First-principles data

1. Ca5Bi3O in I4/mcm: r²SCAN+rVV10 average Ca Bader charge 1.40 e, average Bi Bader charge -1.83 e, average O Bader charge -1.52 e
2. K2NaLuP2 in Ibam: r²SCAN+rVV10 average K Bader charge 0.76 e, average Na Bader charge 0.79 e, average Lu Bader charge 1.66 e, average P Bader charge -1.98 e
3. ScTaCo4 in F-43m, no. 216: r2SCAN meta-GGA average Sc Bader charge 1.51 e, average Ta Bader charge 0.89 e, average Co Bader charge -0.60 e
4. YScNi2Si4 in Amm2, no. 38: r2SCAN meta-GGA average Y Bader charge 1.68 e, average Sc Bader charge 1.61 e, average Ni Bader charge -1.11 e, average Si Bader charge -0.27 e
5. Li2FeTeO6 in P1, no. 1: r²SCAN+U average Li Bader charge 0.90 e, average Fe Bader charge 2.02 e, average Te Bader charge 3.44 e, average O Bader charge -1.21 e
6. CaAg2AlF8 in P2/m, no. 10: r2SCAN meta-GGA average Ag Bader charge 1.07 e, average Ca Bader charge 1.70 e, average Al Bader charge 2.64 e, average F Bader charge -0.81 e
7. SrSb in P-62m: r²SCAN+rVV10 average Sr Bader charge 1.41 e, average Sb Bader charge -1.41 e
8. RbK2Pb2F7 in C2/m, no. 12: r2SCAN meta-GGA average Rb Bader charge 0.91 e, average K Bader charge 0.90 e, average Pb Bader charge 1.55 e, average F Bader charge -0.83 e
9. Ni2Pt2Cu3 in C2/m: r2SCAN meta-GGA average Ni Bader charge 0.27 e, average Pt Bader charge -0.63 e, average Cu Bader charge 0.24 e
10. SrLa2Ni4Ga2 in C2/m: r2SCAN meta-GGA average Sr Bader charge 1.29 e, average La Bader charge 1.21 e, average Ni Bader charge -0.75 e, average Ga Bader charge -0.37 e
11. Cu4Au3Ga2 in C2/m, no. 12: r2SCAN meta-GGA average Cu Bader charge 0.16 e, average Au Bader charge -0.59 e, average Ga Bader charge 0.56 e
12. Sc6Cu2Zn in Immm, no. 71: r2SCAN meta-GGA average Sc Bader charge 1.08 e, average Cu Bader charge -2.03 e, average Zn Bader charge -2.44 e
13. Sc3Rh2In3 in P-62m, no. 189: r2SCAN meta-GGA average Sc Bader charge 1.54 e, average Rh Bader charge -1.61 e, average In Bader charge -0.46 e
14. LiAcPuTe3 in P21/m, no. 11: r²SCAN+rVV10 average Li Bader charge 0.87 e, average Ac Bader charge 1.86 e, average Pu Bader charge 1.39 e, average Te Bader charge -1.37 e
15. MgPdGa in P-6m2, no. 187: r2SCAN meta-GGA average Mg Bader charge 1.60 e, average Pd Bader charge -1.30 e, average Ga Bader charge -0.31 e
16. Cu2BS3 in Cc, no. 9: r2SCAN meta-GGA average Cu Bader charge 0.60 e, average B Bader charge 1.57 e, average S Bader charge -0.92 e
17. Rb3Tl3GeI8 in R-3m, no. 166: r²SCAN+rVV10 average Rb Bader charge 0.82 e, average Tl Bader charge 0.60 e, average Ge Bader charge 0.80 e, average I Bader charge -0.63 e
18. Sb3AsS6 in P21/m, no. 11: r²SCAN+rVV10 average Sb Bader charge 1.26 e, average As Bader charge 0.90 e, average S Bader charge -0.78 e
19. Sc3Ir3Ge2B in P-62m, no. 189: r2SCAN meta-GGA average Sc Bader charge 1.61 e, average Ir Bader charge -1.00 e, average Ge Bader charge -0.86 e, average B Bader charge -0.12 e
20. Cs2PuBr4Cl2 in C2/m, no. 12: r²SCAN+U average Cs Bader charge 0.88 e, average Pu Bader charge 2.17 e, average Br Bader charge -0.64 e, average Cl Bader charge -0.68 e
21. Ba2RhO3F in P4/nmm, no. 129: r2SCAN meta-GGA average Ba Bader charge 1.57 e, average Rh Bader charge 1.25 e, average O Bader charge -1.18 e, average F Bader charge -0.86 e
22. La3Mg4Sn4 in Immm, no. 71: r2SCAN meta-GGA average La Bader charge 1.34 e, average Mg Bader charge 1.43 e, average Sn Bader charge -2.44 e
23. CoCr3(PO4)4 in Pm, no. 6: r²SCAN+U average Co Bader charge 1.84 e, average Cr Bader charge 1.98 e, average P Bader charge 3.87 e, average O Bader charge -1.45 e
24. C9H4Br3N in P21/c, no. 14: r²SCAN+rVV10 average C Bader charge 0.11 e, average H Bader charge 0.10 e, average N Bader charge -1.27 e, average Br Bader charge -0.06 e
25. CsScSnF6 in P3, no. 143: r2SCAN meta-GGA average Cs Bader charge 0.94 e, average Sc Bader charge 2.22 e, average Sn Bader charge 1.62 e, average F Bader charge -0.80 e
26. C20H20Br4O8 in P-1, no. 2: r²SCAN+rVV10 average C Bader charge 0.41 e, average H Bader charge 0.09 e, average O Bader charge -1.18 e, average Br Bader charge -0.17 e
27. MnFe3B4 in Pmm2, no. 25: r2SCAN meta-GGA average Mn Bader charge 0.77 e, average Fe Bader charge 0.53 e, average B Bader charge -0.59 e
28. TiNi4Rh in P6/mmm, no. 191: r2SCAN meta-GGA average Ti Bader charge 1.51 e, average Ni Bader charge -0.23 e, average Rh Bader charge -0.58 e
29. Mg8In in I4/mmm: r2SCAN meta-GGA average Mg Bader charge 0.41 e, average In Bader charge -3.28 e
30. Y2Cu3AuGa4 in P-4m2, no. 115: r2SCAN meta-GGA average Y Bader charge 1.74 e, average Cu Bader charge -0.58 e, average Au Bader charge -1.14 e, average Ga Bader charge -0.15 e
31. Ti2V5W5 in P3m1, no. 156: r2SCAN meta-GGA average Ti Bader charge 1.15 e, average V Bader charge 0.57 e, average W Bader charge -1.03 e
32. Tl3CmCl6 in P21/c, no. 14: r²SCAN+rVV10 average Tl Bader charge 0.76 e, average Bader charge of Cm 2.05 e, average Cl Bader charge -0.72 e